{"compound": "(1 1 0)-oriented ZnRh₅Mg₄ surface", "space_group": "No. 123", "system": "t_film = 6.5 Å", "method": "rev-vdW-DF2", "remark": "doubtful: it includes the strain energy of another functional's geometry", "γ_surf [J m⁻²]": 1.79}
{"compound": "(0 0 1)-oriented Rh₃TiZr₂ surface", "space_group": "No. 71", "system": "t_film = 7.3 Å", "method": "hybrid DFT (HSE06)", "remark": "doubtful: it includes the strain energy of another functional's geometry", "γ_surf [J m⁻²]": 1.67}